First-principles data

Task: estimate the HSE06-D3//r2SCAN+rVV10 result for GaCl3 adsorbed on the clean m-HfO2(-111) surface (non-dissociative adsorption, θ = 0.76 nm⁻²) (remark: not checked against measurements; counts from the monomer, though the vapour can be largely dimers).
Answer: energy of adsorption, negative when adsorption is favorable -3.20 eV